Computed values

We ran DFT (PBEsol) on Co diffusion along the Σ7 (0001) twist grain boundary in hcp Ru (remark: the same calculation in r2SCAN missed its lab check) and found that its segregation energy relative to the most stable site in bulk Ru (negative = favourable) is -0.19 eV.